Calculated properties

rutile SnO2 [P42/mnm], Al on Sn's site next to Al on Sn's site, charge -1, spin 1/2, about Cs symmetry, nucleus: Sn with 6 O at 2.05 to 2.10 Å, 4.69 Å from the atom with the most spin, mean of 2 alike by PBEsol on HSE06 geometries (remark: the isotropic part lacks core polarization) -> isotropic ¹¹⁹Sn hyperfine coupling a 27.8 MHz, axial ¹¹⁹Sn hyperfine coupling b (A∥ = a + 2b) -0.53 MHz